Within rMS-RPBEl, tetragonal Fe₃Pd₂ (#139) is found to have a magnetic moment of 1.82 μB/atom.
trigonal MoSi₅Sn₆ (#156) was studied in WC, where its magnetic moment equals 0.17 μB/atom.
orthorhombic VSnO₄ (#65) was studied in PBEsol+U, where its magnetic moment equals 0.17 μB/atom.
monoclinic Ca₅VO₆ (#12) (-2% strain applied along the [010] axis) was studied in PBEsol+SOC (remark: not the ground state), where its magnetic moment equals 0.25 μB/atom.
orthorhombic Li₃CoO₄ (#65) was studied in LAK (remark: not the ground state), where its magnetic moment equals 0.25 μB/atom.
Within HSEsol, orthorhombic Sr₂CuAgF₈ (#69) is found to have a magnetic moment of 0.17 μB/atom.
Within HSE, hexagonal Ni₂Co₃Pd (#187) ((11-20)-plane biaxial strain: -1.5%) (remark: doubtful: the run may have ended in a false, metastable or unconverged electronic or spin state) is found to have a magnetic moment of 1.36 μB/atom.
Within r²SCAN, trigonal BaRhSbO₆ (#149) is found to have a magnetic moment of 0.22 μB/atom.
Within TASK, monoclinic Mn₄S₃Se (#8) (fixed Cd₄S₃Se cell) is found to have a magnetic moment of 2.50 μB/atom.
Within HSE03, tetragonal IrCo₂Al₃ (#123) is found to have a magnetic moment of 0.21 μB/atom.
hexagonal Fe₃Sn₂Pb (#187) was studied in BEEF-vdW, where its magnetic moment equals 1.14 μB/atom.
Within MS1, tetragonal Sm₂SbO₂ (#139) is found to have a magnetic moment of 2.04 μB/atom.
Within vdW-DF-cx, ReSeTe (P3m1) (on the lattice of CrSeTe) is found to have a magnetic moment of 0.33 μB/atom.
Within PBEsol+SOC, rhombohedral TiVO₃ (#161) (remark: not the ground state) is found to have a magnetic moment of 0.47 μB/atom.
Within PBE0, trigonal KFeO₆Cl (#149) is found to have a magnetic moment of 0.22 μB/atom.
orthorhombic VPt₅ (#65) was studied in LAK, where its magnetic moment equals 0.25 μB/atom.